{"compound": "In-Zn-O in the amorphous phase (In:Zn at. ratio 2:1)", "system": "In atom (bonded to 6 O; 3.91 Å from the defect) at two interstitial H from a split H2 (charge 0; as one H on metal and a hydroxyl; the metals nearest to either H are Zn at 1.8 Å, In at 2.0 Å, Zn at 2.5 Å, In at 2.6 Å and In at 2.6 Å)", "method": "HSE06 on r2SCAN geometries", "remark": "such values missed their lab check, which had only other elements; a learned potential made the glass", "¹¹⁵In quadrupolar coupling constant C_Q [MHz]": 229}
{"compound": "a-InGaZnO (In:Ga:Zn = 10:1:1)", "system": "In atom (bonded to 6 O at 2.13 to 2.24 Å), pristine structure from quench run 5", "method": "HSE06 on r2SCAN geometries", "remark": "such values missed their lab check, which had only other elements; a learned potential made the glass", "¹¹⁵In quadrupolar coupling constant C_Q [MHz]": 102}
{"compound": "amorphous In-Ga oxide (In:Ga = 1:1)", "system": "In atom (bonded to 5 O; 3.81 Å from the defect) at an O vacancy (charge +2; the missing O was bonded to 3 Ga; nearest metals Ga at 2.2 Å, Ga at 2.2 Å, Ga at 2.8 Å, Ga at 2.9 Å and Ga at 3.5 Å)", "method": "LAK on r2SCAN geometries", "remark": "such values missed their lab check, which had only other elements; a learned potential made the glass; the sign means little, as η is near 1", "¹¹⁵In quadrupolar coupling constant C_Q [MHz]": 225}
{"compound": "In-Ga-O in the amorphous phase (In:Ga at. ratio 2:1)", "system": "In atom (bonded to 4 O; to 6 O without the defect; 2.73 Å from the defect) at an O vacancy (charge +2; the missing O was bonded to 4 In; nearest metals In at 2.2 Å, In at 2.4 Å, In at 2.6 Å, In at 2.7 Å and In at 3.5 Å)", "method": "r²SCAN", "remark": "such values missed their lab check, which had only other elements; a learned potential made the glass; the sign means little, as η is near 1", "¹¹⁵In quadrupolar coupling constant C_Q [MHz]": 413, "EFG asymmetry parameter η": 0.93}
{"compound": "In-Zn-O in the amorphous phase (In:Zn at. ratio 5:1)", "system": "In atom (with a share of the trapped electrons; neighbours O at 2.14, 2.16, 2.17 and 2.18 Å; nearest metal In at 3.05 Å; 5.47 Å from the defect) at interstitial H (charge -1; as a hydroxyl; nearest metals In at 2.6 Å, In at 2.7 Å, In at 2.7 Å, In at 3.0 Å and In at 3.1 Å)", "method": "LAK on r2SCAN geometries", "remark": "such values missed their lab check, which had only other elements; a learned potential made the glass; it may ionize in a larger cell; metals trap two of the electrons, and in HSE06 such forms are almost never as stable as charge +1; includes a lasting rearrangement of the glass", "¹¹⁵In quadrupolar coupling constant C_Q [MHz]": -91, "EFG asymmetry parameter η": 0.40}
{"compound": "In-Zn-O in the amorphous phase (In:Zn at. ratio 1:3)", "system": "In atom (neighbours O at 2.08, 2.13, 2.18 and 2.29 Å; H at 1.81 Å; nearest metal In at 3.09 Å; 1.81 Å from the defect) at an O vacancy holding one H (charge +1; as H on metal; the missing O was bonded to 3 In and 1 Zn; nearest metals In at 2.0 Å, In at 2.3 Å, Zn at 2.6 Å, In at 2.7 Å and In at 3.6 Å)", "method": "LAK on r2SCAN geometries", "remark": "such values missed their lab check, which had only other elements; a learned potential made the glass; the sign means little, as η is near 1", "¹¹⁵In quadrupolar coupling constant C_Q [MHz]": -195, "EFG asymmetry parameter η": 0.87}
{"compound": "a-InGaZnO (In:Ga:Zn = 2:1:2)", "system": "In atom (bonded to 5 O; 3.76 Å from the defect) at an O vacancy holding one H (charge -1; as H on metal; the missing O was bonded to 3 In and 1 Ga; nearest metals Ga at 1.8 Å, In at 2.2 Å, In at 2.4 Å, In at 2.5 Å and Ga at 3.4 Å)", "method": "r²SCAN", "remark": "such values missed their lab check, which had only other elements; a learned potential made the glass; it may ionize in a larger cell; metals trap two of the electrons, and in HSE06 such forms are almost never as stable as charge +1", "¹¹⁵In quadrupolar coupling constant C_Q [MHz]": -200, "EFG asymmetry parameter η": 0.81}
{"compound": "amorphous In-Ga-Zn oxide (In:Ga:Zn = 4:1:1)", "system": "In atom (bonded to 5 O at 2.03 to 2.36 Å), defect-free, quenched sample 6", "method": "HSE06 on r2SCAN geometries", "remark": "such values missed their lab check, which had only other elements; a learned potential made the glass", "¹¹⁵In quadrupolar coupling constant C_Q [MHz]": 295}